Simulation summary

Li$_2$HgSnSeTe$_3$ in Cm, +2.4% uniaxial strain along [010] by PBEsol -> lowest optical phonon at the zone centre (negative if imaginary) 31.35 cm⁻¹
Nb2PtS4Se2 in P3m1 by HSE06+D3(BJ) -> lowest optical phonon at the zone centre (negative if imaginary) 32.81 cm⁻¹
BaCa$_2$SeO$_6$ in R-3 by PET-OMat-S (machine-learned potential) -> lowest optical phonon at the zone centre (negative if imaginary) 104.0 cm⁻¹
In3Ga3P4Sb2 in P3m1 by r2SCAN -> lowest optical phonon at the zone centre (negative if imaginary) 27.85 cm⁻¹
CsLiH2 in R3m by HSE06 -> lowest optical phonon at the zone centre (negative if imaginary) -181.0 cm⁻¹
ordered Mg$_{0.5}$Zn$_{0.5}$SiSb$_{1.5}$P$_{0.5}$ in P1, +0.8% uniaxial strain along [001] by HSE06 -> lowest optical phonon at the zone centre (negative if imaginary) 62.69 cm⁻¹
Cu3Au-type PdCu$_3$ by PET-MAD-S 1.6 (machine-learned potential) -> lowest optical phonon at the zone centre (negative if imaginary) 132.5 cm⁻¹
Pt2Mo-type MoNi2 in Immm, -4.5% biaxial strain in the (001) plane, other dimensions held by PBEsol -> lowest optical phonon at the zone centre (negative if imaginary) 193.9 cm⁻¹
TiSiC$_2$ in P-4m2, +2% uniaxial strain along [001] by PBEsol -> lowest optical phonon at the zone centre (negative if imaginary) 129.9 cm⁻¹
Ag$_2$CdGeSe$_2$Te$_2$ in C2 by r2SCAN -> lowest optical phonon at the zone centre (negative if imaginary) 27.81 cm⁻¹
HfZr2 in P6/mmm by r2SCAN -> lowest optical phonon at the zone centre (negative if imaginary) 105.8 cm⁻¹, resistivity from phonons at 300 K (in the basal plane) 35.72 μΩ cm, resistivity from phonons at 300 K (along c) 29.32 μΩ cm, electron-phonon coupling constant λ 0.425, electrons' mean free path at 300 K 5.036 nm
HfIr in P4/mmm by r2SCAN -> lowest optical phonon at the zone centre (negative if imaginary) 125.5 cm⁻¹
Sr2SCl2 in P-3m1 by HSE06+D3 -> lowest optical phonon at the zone centre (negative if imaginary) 70.71 cm⁻¹
InGeGaTe$_3$ in I4mm, +2% biaxial strain in the (100) plane by PET-OMat-S (machine-learned potential) -> lowest optical phonon at the zone centre (negative if imaginary) -71.64 cm⁻¹
La$_2$AgIn$_3$ in P3m1, at 4.5 GPa by HSE06 -> lowest optical phonon at the zone centre (negative if imaginary) 84.85 cm⁻¹
BaZnLa2O5 in Immm by r2SCAN+D3(BJ)-ATM -> lowest optical phonon at the zone centre (negative if imaginary) -98.51 cm⁻¹, mean electronic relative permittivity 4.415, long-wavelength refractive index (mean over directions) 2.101
MgCdZn2O4 in Cmmm, +0.75% shear strain between [010] and [001] by N12 -> lowest optical phonon at the zone centre (negative if imaginary) -50.84 cm⁻¹
InGa3P4 in R3m by PET-OMat-S (machine-learned potential) -> lowest optical phonon at the zone centre (negative if imaginary) 51.09 cm⁻¹
ScZrTi2P2 in I4mm by r2SCAN -> lowest optical phonon at the zone centre (negative if imaginary) 169.2 cm⁻¹
Ti$_3$RuCu$_4$ in P4/mmm by MACE-MPA-0 (machine-learned potential) -> lowest optical phonon at the zone centre (negative if imaginary) 86.31 cm⁻¹
YZrIr2Al in I-4m2, +2.4% uniaxial strain along [001] by r2SCAN -> lowest optical phonon at the zone centre (negative if imaginary) 86.27 cm⁻¹
ordered Ba$_{0.75}$Sr$_{0.25}$O in Cmmm by SOGGA -> lowest optical phonon at the zone centre (negative if imaginary) 48.39 cm⁻¹, mean electronic relative permittivity 4.266, long-wavelength refractive index (mean over directions) 2.066
NaAgS in P-6m2 by PBEsol -> lowest optical phonon at the zone centre (negative if imaginary) 94.29 cm⁻¹
Hf$_3$PtZn$_2$ in P-3m1 by PET-OMat-S (machine-learned potential) -> lowest optical phonon at the zone centre (negative if imaginary) 32.96 cm⁻¹